First-principles data

Within r2SCAN+rVV10//rev-vdW-DF2, AlH$_2$(acac)* on Al–Sc-terminated Al$_3$Sc(111) (acac: acetylacetonate) (remark: the same calculation in rev-vdW-DF2 missed its lab check on binding energies) is found to have an adsorption free energy in the harmonic approximation at 200 °C and 10 Pa of -0.40 eV, an adsorption free energy in the harmonic approximation at 300 °C and 10 Pa of -0.08 eV and an adsorption free energy in the harmonic approximation at 400 °C and 10 Pa of 0.23 eV.
an isolated pair of neutral Cl and Ru atoms (lowest electronic state found, the interaction energy over the bare nuclei's repulsion) was studied in scalar-relativistic r2SCAN (remark: not checked against measurements), where its screening function Φ(R = 1.2 Å) equals 0.00447, its screening function Φ(R = 1.3 Å) equals 0.00298, its screening function Φ(R = 1.4 Å) equals 0.00191, its screening function Φ(R = 1.5 Å) equals 0.00108, its screening function Φ(R = 1.6 Å) equals 0.000480 and its screening function Φ(R = 1.8 Å) equals -0.000260.
Within r2SCAN-D4//ωB97X-D3(BJ), gaseous MoO(NH2)2 (name: diamidooxomolybdenum) (remark: not checked against measurements; a ground state's spin is unsure) is found to have an IE_v of 6.71 eV, an adiabatic ionization energy of 6.71 eV, an electron affinity at the fixed neutral geometry of 0.03 eV and an adiabatic electron affinity (EA_a) of 0.87 eV.
Within CCSD(T)//ωB97X-D3(BJ), the polar dissociation of an isolated BOI molecule to BI⁺ and O⁻ by electron impact (remark: not checked against measurements) is found to have a 0 K thermochemical limit for the reaction of 16.23 eV.
Within r2SCAN molecular dynamics, one impact of a neutral 5 eV Ar atom on graphite(0001) (incident at 60° from the normal, on a line that passes 1.38 Å from C at the top and 1.31 Å from C at the top, slab at 0 K, at the moment of the greatest force on the projectile) (remark: the total energy wasn't well conserved; one trajectory, not a mean) is found to have a projectile kinetic energy E$_k$ of 3.79 eV.
Within ωB97M-V//ωB97X-D3(BJ), the gas-phase dissociation TeH(NHMe)⁻ (in loosely held pieces) → TeH⁻ + NHMe (remark: not checked against measurements) is found to have a ΔE$_{diss}$(0 K) of 0.39 eV.
Within a collision-limit estimate on ωB97M(2)//PBE0-D3(BJ), the gas-phase reaction BMe2(CF3) → BMe(CF3) + Me (remark: not checked against measurements) is found to have a log10 of the upper limit to the high-pressure-limit rate constant (s⁻¹) at 200 °C of -32.0, a log10 of the upper limit to the high-pressure-limit rate constant (s⁻¹) at 300 °C of -23.2 and a log10 of the upper limit to the high-pressure-limit rate constant (s⁻¹) at 400 °C of -16.9.
Within scalar-relativistic PBE0, a free pair of neutral carbon and sulfur atoms (state: lowest found, energy reference: free atoms) (remark: not checked against measurements) is found to have a two-body interaction energy at 0.8 Å separation of 64.28 eV, a two-body interaction energy at 0.9 Å separation of 34.91 eV, a two-body interaction energy at 1 Å separation of 16.27 eV, a two-body interaction energy at 1.1 Å separation of 5.016 eV, a two-body interaction energy at 1.2 Å separation of -1.488 eV and a two-body interaction energy at 1.3 Å separation of -5.017 eV.
An interstitial W atom (W$_{i}$) in molybdenite (MoS$_2$) [P6$_3$/mmc, hexagonal] was studied in HSE06 (remark: a lower state may be missing; spin-orbit coupling matters here, and is left out; less sure for a partly filled d or f shell; a charge may not be stable; this method missed its lab check), where its (1-/2-) charge transition level above the VBM equals 1.35 eV and its (1-/2-) charge transition level below the CBM equals 0.10 eV.
the gas-phase dissociation IrCp(CO)(NCMe)⁺ → IrCp(NCMe) + CO⁺ (NCMe: acetonitrile) was studied in ωB97M-V//ωB97X-D3(BJ) (remark: not checked against measurements), where its ΔE$_{diss}$(0 K) equals 10.91 eV.
the reaction SiH4* + Cl* → SiH3* + HCl* on Ni-terminated δ-Ni2Si(100) (axes b < a < c) was studied in harmonic transition-state theory on r2SCAN+rVV10//rev-vdW-DF2 (remark: the same calculation in rev-vdW-DF2 missed its lab check on barriers), where its log10 of the site-normalized forward rate constant in s⁻¹ at unit coverages, 200 °C equals 1.3, its log10 of the site-normalized forward rate constant in s⁻¹ at unit coverages, 300 °C equals 3.3, its log10 of the site-normalized forward rate constant in s⁻¹ at unit coverages, 400 °C equals 4.8 and its log10(k$_{rev}$/s⁻¹) at 300 °C, per site at unit coverages equals 8.1.
the first transition state for In–N bond cleavage in InCl$_2$(H$_2$O)-NH$_2$ (InN cluster model) by H$_3$PO$_4$ in water (3 further explicit waters, etchant at 1 mol/L, a path on which the metal first binds the new group; at this point: In-O forms) was studied in ωB97M-V/SMD//B3LYP-D4, where its Wiberg bond order (WBO) of the indium–nitrogen bond to the leaving group equals 0.40, its intrinsic atomic orbital partial charge on the central indium atom equals 1.34 e, its q$_{IAO}$(leaving N) equals -0.82 e and its forming-bond In–O Wiberg index equals 0.06.
Interstitial H in 4H-SiC [P63mc] (4H polytype, charge +1, no free-carrier scattering, 1e20 defects/cm³, averaged over directions) was studied in HSE06 (partly with r2SCAN force constants) + T-matrix and Boltzmann transport (remark: the same calculation in r2SCAN missed its lab check on dopants that give free carriers; the defect's scattering is probably a little low; rough, as an atom is too loosely held to be harmonic), where its κ$_{lat}$ at 300 K with defect-induced IFC changes alone (defect mass set to zero) equals 241 W/m-K.
Within CCSD(T)//PBE0-D3(BJ), the gas-phase reaction Bi(OiPr)3 + NH3 → Bi(NH2)(OiPr)2 + iPrOH (remark: not checked against measurements) is found to have a reaction enthalpy at 298 K of 40.3 kJ/mol.
Within RPBE//rev-vdW-DF2, CH$_2$CHCHC on Rh(111) (remark: the same calculation in rev-vdW-DF2 missed its lab check) is found to have a formation energy relative to CH$_4$(g) and H$_2$(g) of 4.74 eV.
N(CH$_3$)$_2$(ads) → CH$_3$NCH$_2$(ads) + H(ads) on Si-terminated tetragonal MoSi$_2$(112) was studied in harmonic transition-state theory on rev-vdW-DF2 (remark: this method missed its lab check on barriers), where its lg(k$_{fwd}$/s⁻¹) at 200 °C equals 1.5, its lg(k$_{fwd}$/s⁻¹) at 300 °C equals 3.4, its lg(k$_{fwd}$/s⁻¹) at 400 °C equals 4.7 and its log10(k$_{rev}$/s⁻¹) at 300 °C, per site at unit coverages equals 6.4.